r2SCAN run on Co2Ni2Pt5 (#123) finished: V/N = 13.6 Å3/atom
r2SCAN run on Mn2Fe3Co4Pd9 (#123), (109) slab finished: electron work function = 4.86 eV
r2SCAN+rVV10 run on Sn2Te5 (#12) finished: density ρ = 5.93 g/cm^3, decomposition energy ΔE_d (compound minus competing phases) = 74 meV per atom, cohesive energy per atom = 2.87 eV/atom
r2SCAN run on Pd12Tl4B (#65) finished: theoretical bandgap = 0.00 eV